Computed values

As2 In1 La1 O8 (I4̄); DFT (r2SCAN); strongest infrared line 754 cm-1; strongest infrared line's intensity 2708 km/mol; total infrared intensity 8719 km/mol; highest polar longitudinal frequency 868 cm-1
fibrous red P (P1̄); r2SCAN+rVV10 and r2SCAN; strongest infrared line 200 cm-1; strongest infrared line's intensity 1.34 km/mol; total infrared intensity 9.59 km/mol; highest polar longitudinal frequency 476 cm-1
cubic BaSnO3 (Pm-3m); DFT (r2SCAN); strongest infrared line 247 cm-1; strongest infrared line's intensity 2074 km/mol; total infrared intensity 4039 km/mol; highest polar longitudinal frequency 710 cm-1
Co1 Mg1 O6 Te1 (P3̄1c); r2SCAN+U and HSE06; strongest infrared line 450 cm-1; strongest infrared line's intensity 2511 km/mol; total infrared intensity 6379 km/mol; highest polar longitudinal frequency 749 cm-1
Ba1 Ca1 F6 V1 (P3̄1c); r2SCAN+U and HSE06; strongest infrared line 349 cm-1; strongest infrared line's intensity 835 km/mol; total infrared intensity 2099 km/mol; highest polar longitudinal frequency 487 cm-1
Ga1 O1 P1 S3 (P1); DFT (r2SCAN); strongest infrared line 978 cm-1; strongest infrared line's intensity 1126 km/mol; total infrared intensity 3331 km/mol; highest polar longitudinal frequency 1039 cm-1
O3 Sn1 Zr1 (R3̄); r2SCAN+rVV10 and r2SCAN; strongest infrared line 403 cm-1; strongest infrared line's intensity 2331 km/mol; total infrared intensity 6124 km/mol; highest polar longitudinal frequency 677 cm-1
ScCrO3 (Pnma); r2SCAN+U and HSE06; strongest infrared line 466 cm-1; strongest infrared line's intensity 713 km/mol; total infrared intensity 4951 km/mol; highest polar longitudinal frequency 798 cm-1
Ag1 F6 Ir1 Zn1 (P3̄1c); DFT (r2SCAN); strongest infrared line 465 cm-1; strongest infrared line's intensity 631 km/mol; total infrared intensity 1652 km/mol; highest polar longitudinal frequency 527 cm-1
low-BaSi₂O₅; DFT (r2SCAN); strongest infrared line 991 cm-1; strongest infrared line's intensity 979 km/mol; total infrared intensity 5404 km/mol; highest polar longitudinal frequency 1175 cm-1
Mn1 N2 Sr1 (P2₁/c); r2SCAN+U and HSE06; strongest infrared line 628 cm-1; strongest infrared line's intensity 913 km/mol; total infrared intensity 3865 km/mol; highest polar longitudinal frequency 711 cm-1
Ag1 Ga5 S4 Se4 (P4̄2m); DFT (r2SCAN); strongest infrared line 262 cm-1; strongest infrared line's intensity 1323 km/mol; total infrared intensity 3644 km/mol; highest polar longitudinal frequency 369 cm-1